Calculated properties

Formula; Symmetry; System; Functional; Remark; Result
thermal atomic layer deposition of CoSi₂ from CoH(PF₃)₄, followed by SiHCl₃ and then H₂, on the mixed Co/Si-terminated CoSi₂(110) surface; -; doses: 10 Pa for 2 s then 100 Pa for 10 s then 100 Pa for 10 s, with 5 s purges; a mean-field microkinetic model on optB88-vdW//rev-vdW-DF2 (worse than guessing on published processes); "this model missed its lab check; growth from the precursor alone may be false; some by-products' volatility is assumed; no growth of CoSi2; that may be false, as this functional puts deposition too far uphill"; "net Co growth per cycle (100 °C) 0.00 atoms/nm²; net Si growth per cycle (100 °C) -0.0063 atoms/nm²; net Co growth per cycle (200 °C) 0.00 atoms/nm²; net Si growth per cycle (200 °C) 0.00 atoms/nm²"
amorphous 3:1:1 indium-gallium-zinc oxide; -; "In atom (bonded to 5 O and 1 H; to 6 O without the defect; 2.01 Å from the defect) at an O vacancy holding one H (charge +1; as H on metal; the missing O was bonded to 3 In and 1 Zn; nearest metals In at 2.1 Å, In at 2.2 Å, Zn at 2.6 Å, In at 2.7 Å and Zn at 2.9 Å)"; LAK on r2SCAN geometries; "such values missed their lab check, which had only other elements; a learned potential made the glass"; quadrupole coupling C_Q of ¹¹⁵In -112 MHz
amorphous In-Zn-O with In:Zn = 5:1; -; O atom (neighbours Zn at 2.03 Å (which has 4 O), In at 2.15 Å (6 O), In at 2.15 Å (6 O), In at 2.39 Å (6 O)), melt-quench model no. 4, without defects, 1 eV smearing, energy calibration from the experimental ZnO peak position; r2SCAN with a full core hole; "such values missed their lab check; a learned potential made the glass"; "onset of the O K-edge absorption (where the cross-section reaches 0.25 Mb) 531.35 eV; centroid of the O K-edge absorption (over 528 to 548 eV) 538.06 eV; peak energy of the O K-edge absorption (1st of 3 peaks) 532.9 eV; peak energy of the O K-edge absorption (2nd of 3 peaks) 537.2 eV; peak energy of the O K-edge absorption (3rd of 3 peaks) 539.3 eV"
wurtzite-structured AlN(0001) thin film with ruthenium (0001) top and bottom electrodes shorted together; -; 8 cation planes thick, hcp Ru strained to fit the film, abrupt single-domain model, with 1/3 N added for each outermost cation at its top interface, polarized toward the top interface; RPBE on r2SCAN+rVV10 geometries; the same calculation in HSE06 missed its lab check; "electron barrier (interface that the polarization points away from) 2.67 eV; electron barrier (interface that the polarization points toward) 2.59 eV; hole barrier (interface that the polarization points away from) 1.67 eV; hole barrier (interface that the polarization points toward) 1.75 eV"
otherwise H-covered Si(001)-2×1; -; reaction SiH2I2(g) → SiH2I* + I* (dissociative adsorption) at neighbouring atoms of two dimers in one row (bare Si and bare Si), 2.36 nm² cell; RPBE//r2SCAN+rVV10; "r2SCAN+rVV10 missed its lab check on barriers; a barrierless path may exist"; "activation barrier (from the adsorbed state) 0.08 eV; transition-state energy (relative to the separated reactants) 0.22 eV; reverse barrier 2.10 eV; overall barrier (largest rise from any state to a later one) 0.22 eV"
4H-silicon carbide; P6₃mc; Mg–F complex (Mg_Si–Fᵢ), h configuration on the Si sublattice, M(q = -1) = 0 μ_B, M(q = -2) = 1 μ_B, with the q = -1 state metastable; hybrid DFT (HSE06); "a lower electronic state was found; one charge is never the lowest (negative U); one vibration describes it poorly; from an extrapolated curve; such values missed their lab check"; Huang Rhys factor (charge -2, from the geometry of charge -1) 130
the aqueous equilibrium [WO2(C2HO4)(C2O4)(OH)]²⁻ + C2H2O4 ⇌ [WO(C2O4)3]²⁻ + 2 H2O; -; ligand, in any protonation state: oxalate; ωB97M-V/C-PCM//B3LYP-D4 with no outer waters; not checked against measurements, and ωB97M-V/SMD's mean absolute error on binding constants is 9.3 log units; log10 of the equilibrium constant at 25 °C 2.5
In dangling bond on an In atom backed by two As and two O, near the interface of Al₂O₃ with In-terminated InAs(001); -; 1.0 Å into the InAs from interface 1, the upper cation-terminated (001) face of InAs against Al2O3, total charge 0, reaction: In• + NH3 → In-NH2 + H; RPBE; "one path at one site in one model; an end point may not be fully relaxed; may include a change elsewhere in the stack; the released atom ends up bonded, not free; not checked against measurements"; reverse barrier 0.83 eV
hexagonal boron nitride; -; Be–vacancy complex (Be_B–V_B), at the measured lattice, charge -1, spin 1/2, about C1 symmetry, nucleus: N with 3 B at 1.43 to 1.44 Å, 2.39 Å from the atom with the most spin; hybrid DFT (HSE06); -; "isotropic ¹⁴N hyperfine coupling a 12.4 MHz; axial ¹⁴N hyperfine coupling b (A∥ = a + 2b) 2.55 MHz; quadrupole coupling eQVzz/h of ¹⁴N -0.28 MHz; field-gradient asymmetry η 0.31; net spin on the atom (in its Voronoi cell) 0.039 electrons; net s spin on the atom (in its PAW sphere) 0.005 electrons"
α-cristobalite SiO2(101) with 4.9 single silanols per nm²; -; "band of the Si-O stretch of OH bonded to Ru and Si (mixed with the bend of CH bonded to two C and Ru; one mode per cell) at the reacting site after the step O-H* + RuCp2 → O-Ru(C5H5)* + CpH, 1.6 nm² cell"; rev-vdW-DF2; the product may have lower forms; mean length of the stretching bonds 1.675 Å
the gas-phase reaction CrCp2 + NH3 → CrCp(NH2) + CpH; -; -; transition-state theory on CCSD(T)//PBE0-D3(BJ); "not checked against measurements; a ground state's spin is unsure; the program warned about an electronic state; the products need a change of spin; the barrier from the reactants' complex may be much higher"; "log10 of the rate per molecule in s⁻¹ under 100 Pa of the co-reactant (200 °C) -17.3; log10 of the rate per molecule in s⁻¹ under 100 Pa of the co-reactant (300 °C) -13.8; log10 of the rate per molecule in s⁻¹ under 100 Pa of the co-reactant (400 °C) -11.3"
outward hopping of S atoms at the Ti₅Si₃(0001) surface with Si/Ti termination; -; 2.1 S atoms/nm², from the most stable subsurface site within 2.15 Å of the surface to the most stable surface site; r2SCAN+rVV10 on rescaled rev-vdW-DF2 geometries; "not checked against measurements; the slab may have a lower magnetic state"; overall barrier (without zero-point energy) 2.90 eV
N₂H₄* + I* → NH₂NH* + HI* over Mo(110) at an I precoverage of 5.3 per nm²; -; periodic surface cell of 1.12 square nanometres; r2SCAN+rVV10//rev-vdW-DF2; "the same calculation in rev-vdW-DF2 missed its lab check on clean surfaces' barriers; the layer rearranges into a higher form than its reference, and a lower one may exist; the barrier may be too high, as the path starts above the reactants' lowest state"; activation barrier from the separately adsorbed reactants 1.90 eV
bare (110) surface of RuAl; -; ordered monolayer of the alcohol C10H5F17O (R-OH → RO* + ½ H2, R = 1H,1H,2H,2H-perfluorodecyl), packing density 3.19 molecules/nm², 2 per supercell; optB88-vdW on rev-vdW-DF2 geometries; "not checked against measurements; r2SCAN+rVV10's magnetism here may be an artefact"; reaction energy per molecule (from the uncoated surface and the gas, negative if favourable) -2.25 eV
ferroelectric orthorhombic (Pca2_1) HfO₂ with 1.56% uncompensated oxygen vacancies (per O site); -; (001) film, 0% biaxial strain, Hf₃₂O₆₃ supercell, uniform polarization reversal via the tetragonal phase; r2SCAN+rVV10; -; "volume per cation site (at the transition state) 33.14 Å³; calculated band gap (at the transition state) 2.0 eV"
one adsorbed S atom on the bare (101̄0) surface of GaN; -; -; transition-state theory on PBEsol with r2SCAN+rVV10's prefactor; "the same calculation in r2SCAN+rVV10 missed its lab check on barriers; the program warned about an electronic state; assumes that the spin changes freely along the path"; "rate per path of hopping in the second easiest direction (25 °C) 6.8e-18 s⁻¹; rate per path of hopping in the second easiest direction (100 °C) 9.3e-12 s⁻¹; rate per path of hopping in the second easiest direction (250 °C) 9.3e-05 s⁻¹; rate per path of hopping in the second easiest direction (400 °C) 0.71 s⁻¹"
amorphous 1:3:6 indium-gallium-zinc oxide; -; O atom (bonded to 4 Zn at 1.97 to 2.07 Å), quenched structure 5, no defects; r2SCAN with semicore states; "such values missed their lab check; a learned potential made the glass"; quadrupole coupling C_Q of ¹⁷O -2.96 MHz
amorphous In-Ga oxide (In:Ga = 1:1); -; "15 non-hydroxyl O atoms (those within 4 Å of the defect) at interstitial H (charge +1; as a hydroxyl; nearest metals In at 2.5 Å, Ga at 2.5 Å, Ga at 2.7 Å, Ga at 3.1 Å and Ga at 3.1 Å)"; DFT (r2SCAN); "not checked against measurements; a learned potential made the glass; includes a lasting rearrangement of the glass; without the cell's charged background, about 0.2 eV higher per unit of positive charge"; mean initial-state O 1s binding-energy shift (relative to the same atoms without the defect) 0.09 eV
reaction of GeCl₄ with CH₃SH to form GeCl₃SCH₃ and HCl in the gas phase; -; -; transition-state theory with Eckart tunneling on PW6B95-D3(BJ)//ωB97X-D3(BJ); the same calculation in ωB97M-V missed its lab check on rates; "log10 of the rate constant in cm³ molecule⁻¹ s⁻¹ (100 °C, high-pressure limit) -27.0; log10 of the rate constant in cm³ molecule⁻¹ s⁻¹ (200 °C, high-pressure limit) -24.2; log10 of the rate constant in cm³ molecule⁻¹ s⁻¹ (300 °C, high-pressure limit) -22.4; log10 of the rate constant in cm³ molecule⁻¹ s⁻¹ (400 °C, high-pressure limit) -21.1"
amorphous 10:1:1 indium-gallium-zinc oxide; -; "In atom (bonded to 6 O; to 5 O without the defect; 2.03 Å from the defect) at an O vacancy (charge +2; the missing O was bonded to 4 In; nearest metals In at 2.0 Å, In at 2.2 Å, In at 2.3 Å, In at 2.3 Å and Ga at 3.4 Å)"; DFT (r2SCAN); "such values missed their lab check, which had only other elements; a learned potential made the glass"; "quadrupole coupling C_Q of ¹¹⁵In -116 MHz; field-gradient asymmetry η 0.48"
water-solvated [Mo(C₂O₄)(OH)₂(H₂O)₂] complex; -; "octahedral, triplet, ligand bound by 2 carboxyl O; ligand, in any protonation state: oxalate"; ωB97M-V/SMD//B3LYP-D4 with 12 explicit outer waters; -; total intrinsic atomic orbital charge on the outer waters 0.13 e
hydrogen adatom on iridium (110); -; -; transition-state theory on RPBE with PBEsol's prefactor; "the same calculation in r2SCAN+rVV10 missed its lab check on barriers; only a scale, as the barrier is under 3 kT"; "rate per path of hopping in the easiest direction (250 °C) 1.2e+12 s⁻¹; rate per path of hopping in the easiest direction (400 °C) 2.2e+12 s⁻¹"
bare (100) surface of MgO; -; ordered monolayer of the sulfonic acid C10H5F17O3S (R-SO3H → RSO3* + H*, R = 1H,1H,2H,2H-perfluorodecyl, H* on a surface anion); BEEF-vdW on rev-vdW-DF2 geometries; "not checked against measurements; a small difference, which magnifies errors"; "reaction energy per added molecule (on going from 2.84 to 3.25 per nm², negative if favourable) -2.5 eV; reaction energy per added molecule (on going from 3.25 to 3.79 per nm², negative if favourable) -3.1 eV"
hydroxylated m-HfO₂(1̄11) slab with 2.3 singly coordinated and 2.3 bridge-bonded OH groups per nm² of surface; -; "surface O atom (bonded to H and Hf, and to Ge of the adsorbate; 0.2 Å above the adsorbate-free surface's top heavy atom) beside intact adsorbed GeCl4, at a coverage of 0.76/nm²"; r2SCAN ΔSCF on r2SCAN+rVV10 geometries; "its lab check passed, but had no case like this; at best metastable, as a reacted form is lower"; "core-level O 1s binding energy (from the vacuum level of the adsorbate-free surface, calibrated to one measured line) 537.31 eV; core-level O 1s binding-energy shift (relative to the substrate's own line) 2.10 eV; initial-state part of the O 1s shift (relative to the substrate's own line) 1.11 eV; final-state (screening) part of the O 1s shift (relative to the substrate's own line) 0.99 eV"
CH3 adsorbed on Al-terminated γ-TiAl(110) precovered with 17.5 Al per nm²; -; 1.37 nm² cell; rev-vdW-DF2; this method missed its lab check on clean surfaces; "adsorption energy (negative if bound) -2.17 eV; change in adsorption energy from the clean surface (positive if weaker) -0.30 eV"
aqueous cleavage of the Si-H bond of SiH(CH3)2-H (a cluster model of hydrogen-rich SiC or SiCO) by HF; -; direct mechanism with no adduct intermediate, 3 additional explicit waters, etchant concentration 1 mol/L; ωB97M-V/SMD//B3LYP-D4; "this method missed its lab check; the change with temperature is unreliable"; "Gibbs energy barrier at 80 °C (largest rise from the reactants or any minimum reached first) 116.6 kJ/mol; log10 of the Eyring rate per bond in s⁻¹ (80 °C, 1 mol/L of etchant) -4.4"
amorphous 4:1:1 indium-gallium-zinc oxide; -; "In atom (bonded to 5 O; 3.92 Å from the defect) at an O vacancy with one H 4.0 Å away (charge -1; as H on metal; the missing O was bonded to 4 In; the metals nearest to the vacant site are In at 1.7 Å, In at 1.9 Å, In at 2.0 Å, Zn at 3.7 Å and Ga at 3.8 Å)"; DFT (r2SCAN); "such values missed their lab check, which had only other elements; a learned potential made the glass; metals trap two of the electrons, and in HSE06 such forms are almost never as stable as charge +1"; "quadrupole coupling C_Q of ¹¹⁵In -150 MHz; field-gradient asymmetry η 0.06"
baddeleyite (zirconia); -; Mg–H complex (Mg_Zr–Hᵢ), charge 0, spin 1/2, about C1 symmetry, nucleus: Zr with 7 O at 2.05 to 2.31 Å, 2.12 Å from the atom with the most spin; hybrid DFT (HSE06); "this charge is never the stable one; the isotropic part lacks core polarization"; axial ⁹¹Zr hyperfine coupling b (A∥ = a + 2b) 0.49 MHz
zinc-blende gallium phosphide; F4̄3m; interstitial Mo (Moᵢ) diffusion, path: the lowest for long-range travel, charge 0; DFT (r2SCAN); "a change of spin could lower the barrier; not checked against measurements"; "migration barrier 1.70 eV; migration volume (positive if pressure raises the barrier) 17.1 Å³; slope of the migration barrier with tensile biaxial strain in the (001) plane (minimum over orientations) -127 meV/%; slope of the migration barrier with tensile biaxial strain in the (001) plane (maximum over orientations) -68 meV/%; slope of the migration barrier with tensile strain under uniaxial stress along [110] (minimum over orientations) -86 meV/%; slope of the migration barrier with tensile strain under uniaxial stress along [110] (maximum over orientations) 1 meV/%"
C; Fd-3m; Nb on C's site, charge 0, spin 1/2, about D2d symmetry; PBEsol on HSE06 geometries; -; "net spin on all the C atoms 0.38 electrons; net spin on all the Nb atoms 0.62 electrons"
amorphous Ga-Zn-O with Ga:Zn = 1:1; -; "O atom (bonded to 1 Ga and 3 Zn; 3.84 Å from the defect) at interstitial H (charge +1; as a hydroxyl; nearest metals Ga at 2.3 Å, Zn at 2.4 Å, Zn at 2.5 Å, Ga at 2.7 Å and Ga at 2.8 Å)"; LAK on r2SCAN geometries; "such values missed their lab check; a learned potential made the glass"; quadrupole coupling C_Q of ¹⁷O 3.42 MHz
gaseous HfCpCl3; -; name: trichloro(cyclopentadienyl)hafnium; G0W0@ωB97X-D3(BJ)//ωB97X-D3(BJ); not checked against measurements; "binding energy of occupied level 7 (counted from the highest, with levels of like energy grouped) 14.7 eV; binding energy of occupied level 8 (counted from the highest, with levels of like energy grouped) 14.8 eV; binding energy of occupied level 9 (counted from the highest, with levels of like energy grouped) 18.5 eV; binding energy of occupied level 10 (counted from the highest, with levels of like energy grouped) 19.0 eV; binding energy of occupied level 11 (counted from the highest, with levels of like energy grouped) 23.6 eV; binding energy of occupied level 12 (counted from the highest, with levels of like energy grouped) 24.1 eV"